RuNiZnGa [F-43m] by PET-OMat-S (machine-learned potential) -> bulk modulus B<sub>0</sub> 174 GPa
Sr<sub>2</sub>TiPbO<sub>6</sub> [#12] by HISS -> bulk modulus B<sub>0</sub> 175 GPa
GeSi<sub>7</sub> [#38] by PBEsol -> bulk modulus B<sub>0</sub> 91 GPa
Na2LiInI4 [I4/mmm] by HISS+SOC -> bulk modulus B<sub>0</sub> 17 GPa
Sr<sub>4</sub>Mn<sub>4</sub>Sn<sub>3</sub>Ge [#107] by PET-OMat-S (machine-learned potential) (remark: not the ground state) -> bulk modulus B<sub>0</sub> 35 GPa
KAlSeS [C2] by PBEsol -> bulk modulus B<sub>0</sub> 14 GPa
Y<sub>2</sub>GaSi<sub>2</sub> [#71] by HSE06 -> bulk modulus B<sub>0</sub> 87 GPa
Zr2AgCu [P4mm] by PET-MAD-S 1.6 (machine-learned potential) -> bulk modulus B<sub>0</sub> 101 GPa
CsCP [#160] by PBEsol -> bulk modulus B<sub>0</sub> 8 GPa
Co<sub>2</sub>Al<sub>2</sub>Si [#164] by HSE06 -> bulk modulus B<sub>0</sub> 180 GPa
TaNiCo<sub>4</sub> [#216] by r²SCAN (remark: doubtful) -> bulk modulus B<sub>0</sub> 213 GPa
magnesium hydride (MgH<sub>2</sub>) [#225] by PBEsol -> bulk modulus B<sub>0</sub> 62 GPa [measured: MgH2 (TiO2 type, P42/mnm): bulk modulus 45 GPa]
SrAg2S2 [P-3m1] by PBEsol -> bulk modulus B<sub>0</sub> 66 GPa
MgNi<sub>2</sub>Al [#123] by AM05 -> bulk modulus B<sub>0</sub> 122 GPa
AgCo<sub>2</sub>Al<sub>3</sub> [#123] by r²SCAN -> bulk modulus B<sub>0</sub> 151 GPa
YScCu<sub>2</sub> [#123] by PBEsol -> bulk modulus B<sub>0</sub> 86 GPa